An O atom (neighbours Ga at 1.82 Å (which has 3 O), Ga at 1.82 Å (5 O), In at 2.54 Å (6 O); 2.67 Å from the defect) at an O vacancy holding one H (charge -1; as H on metal; the missing O was bonded to 1 In and 2 Ga; nearest metals Ga at 1.7 Å, Ga at 1.8 Å, In at 2.5 Å, Ga at 3.4 Å and Zn at 3.4 Å) in a-InGaZnO₄ (cooling rate 270 K/ps) was studied in HSE06 ΔSCF on r²SCAN geometries (remark: not checked against measurements; a learned potential made the glass; metals trap two of the electrons, and in HSE06 such forms are almost never as stable as charge +1; includes a lasting rearrangement of the glass; without the cell's charged background, about 0.2 eV higher per unit of positive charge), where its core-level O 1s binding-energy shift (relative to its element's mean in the defect-free film) equals -0.23 eV.
Within HSE06 ΔSCF on r²SCAN geometries, Na on Zn's site next to interstitial H in wurtzite ZnO in P63mc (charge 0, atom: O with 1 H at 0.98 Å, 3 Zn at 2.10 to 2.11 Å and 1 Na at 2.27 Å, 1.0 Å from the defect) (remark: such values missed their lab check) is found to have a core-level O 1s binding-energy shift (relative to the perfect crystal) of 1.96 eV.
Within PBEsol ΔSCF on HSE06 geometries, an O atom (bonded to 2 Al at 1.79 to 1.86 Å and 1 Zr at 2.06 Å; 2.9 Å from the defect's centre; 1.0 Å into the amorphous Al2O3 from the interface) at interstitial H (charge +1; at the interface) in a stack of amorphous ZrO2 on amorphous Al2O3 (remark: atoms' shifts narrowly missed their lab check; one small model of the interface) is found to have a core-level O 1s binding-energy shift (relative to the same atom without the defect) of 0.19 eV, an initial-state part of the O 1s shift (relative to the same atom without the defect) of 0.24 eV and a final-state (screening) part of the O 1s shift (relative to the same atom without the defect) of -0.05 eV.
Within LAK ΔSCF on r²SCAN geometries, an O atom (of a hydroxyl; neighbours In at 2.15 Å (which has 5 O), In at 2.17 Å (6 O), In at 2.35 Å (5 O); H at 0.986 Å; 0.99 Å from the defect) at interstitial H (charge -1; as a hydroxyl; nearest metals In at 2.4 Å, In at 2.5 Å, In at 2.6 Å, In at 2.7 Å and In at 2.9 Å) in amorphous 10:1:1 indium-gallium-zinc oxide (remark: a learned potential made the glass; the structure isn't a minimum in HSE06; it may ionize in a larger cell; metals trap two of the electrons, and in HSE06 such forms are almost never as stable as charge +1; includes a lasting rearrangement of the glass; without the cell's charged background, about 0.2 eV higher per unit of positive charge) is found to have a core-level O 1s binding-energy shift (relative to its element's mean in the defect-free film) of 1.60 eV.